Calculated properties

We ran PBEsol, quasi-harmonic to first order on perovskite MgKF₃ and found that its average linear thermal expansion coefficient at room temperature (PBEsol) is 20.3 ppm/K and its mode-averaged Grüneisen parameter at room temperature calculated with the PBEsol functional is 1.49. Experiment gives MgKF3 (Pm-3m) a Grüneisen parameter of 1.83 (thermodynamic, from αK_T/ρC_V).